AlBr2 surface species on an Al3Ta(110) slab with aluminum termination by rev-vdW-DF2 => shortest bond from adsorbate Al to surface Ta 2.61 Å, shortest bond from adsorbate Al to surface Al 2.92 Å, shortest bond from adsorbate Br to surface Al 2.85 Å, Al-Br bond length within the adsorbate 2.38 Å